Calculations on a free-standing (110) film of 5 cation layers cut from zinc blende (F-43m) AlN (indexed with a = 4.4 Å, b = 4.4 Å, c = 4.4 Å, no adsorbates) with r2SCAN+rVV10 (remark: not checked against measurements) yield an average bond length d_avg in cation layer 1 from the surface (mean of both sides of the slab) of 1.801 Å, an average bond length d_avg in cation layer 2 from the surface (mean of both sides of the slab) of 1.885 Å and an average bond length d_avg in cation layer 3 from the surface (mean of both sides of the slab) of 1.900 Å.
With r2SCAN+rVV10, we obtain for a freestanding (100)-oriented monoclinic Hf0.5Zr0.5O2 (P21/c) thin film with a thickness of 6 cation layers (Hf and Zr alternating plane by plane, 2 surface O swapped for 2 F apiece on each side of a cell of area 27 Å²) (remark: not checked against measurements) an average bond length d_avg in cation layer 1 from the surface (mean of both sides of the slab) of 2.110 Å, an average bond length d_avg in cation layer 2 from the surface (mean of both sides of the slab) of 2.147 Å and an average bond length d_avg in cation layer 3 from the surface (mean of both sides of the slab) of 2.133 Å.
Calculations on a freestanding (-111)-oriented monoclinic ZrO2 (P21/c) thin film with a thickness of 8 cation layers (clean surface) with r2SCAN+rVV10 (remark: not checked against measurements) yield an average bond length d_avg in cation layer 1 from the surface (mean of both sides of the slab) of 2.123 Å, an average bond length d_avg in cation layer 2 from the surface (mean of both sides of the slab) of 2.143 Å, an average bond length d_avg in cation layer 3 from the surface (mean of both sides of the slab) of 2.143 Å and an average bond length d_avg in cation layer 4 from the surface (mean of both sides of the slab) of 2.143 Å.
With r2SCAN+rVV10, we obtain for a substrate-free HfO2 film with a thickness of 5 cation layers, cut parallel to the (111) plane of the polar Pca21 crystal (slab at +3% equibiaxial strain, polar axis along [001], coverage of 1 OH⁻ (positive face) and 1 H⁺ (negative face) per 48 Å²) (remark: not checked against measurements) an average bond distance in metal layer 1 counting from the positively polarised surface of 2.119 Å, an average bond distance in metal layer 2 counting from the positively polarised surface of 2.138 Å, an average bond distance in metal layer 3 counting from the positively polarised surface of 2.144 Å, an average bond distance in metal layer 4 counting from the positively polarised surface of 2.144 Å and an average bond distance in metal layer 5 counting from the positively polarised surface of 2.121 Å.
With r2SCAN+rVV10, we obtain for a free-standing (001) film of 10 cation layers cut from brookite (Pbca) TiO2 (indexed on a 9.2 × 5.4 × 5.1 Å cell, bare) (remark: not checked against measurements) an average bond length d_avg in cation layer 1 from the surface (mean of both sides of the slab) of 1.836 Å, an average bond length d_avg in cation layer 2 from the surface (mean of both sides of the slab) of 1.915 Å, an average bond length d_avg in cation layer 3 from the surface (mean of both sides of the slab) of 1.941 Å, an average bond length d_avg in cation layer 4 from the surface (mean of both sides of the slab) of 1.942 Å and an average bond length d_avg in cation layer 5 from the surface (mean of both sides of the slab) of 1.943 Å.
With r2SCAN+rVV10, we obtain for a free-standing (10-10) film of 12 cation layers cut from α (corundum, R-3c) Al2O3 (indexed on a 4.8 × 4.8 × 13.0 Å cell, with 3 HF taken up on each face per 62 Å² cell) (remark: not checked against measurements) an average bond length d_avg in cation layer 1 from the surface (mean of both sides of the slab) of 1.828 Å, an average bond length d_avg in cation layer 2 from the surface (mean of both sides of the slab) of 1.883 Å, an average bond length d_avg in cation layer 3 from the surface (mean of both sides of the slab) of 1.892 Å, an average bond length d_avg in cation layer 4 from the surface (mean of both sides of the slab) of 1.900 Å, an average bond length d_avg in cation layer 5 from the surface (mean of both sides of the slab) of 1.900 Å and an average bond length d_avg in cation layer 6 from the surface (mean of both sides of the slab) of 1.899 Å.
With r2SCAN+rVV10, we obtain for a freestanding 6-cation-layer (100) slab cleaved from bulk C2/m β-Ga2O3 (indexed using lattice parameters 12.2, 3.0 and 5.8 Å, 2×1 simulation cell, 2 HF per 35 Å² added to each of the two surfaces) (remark: not checked against measurements) an average bond length d_avg in cation layer 1 from the surface (mean of both sides of the slab) of 1.901 Å, an average bond length d_avg in cation layer 2 from the surface (mean of both sides of the slab) of 1.931 Å and an average bond length d_avg in cation layer 3 from the surface (mean of both sides of the slab) of 1.929 Å.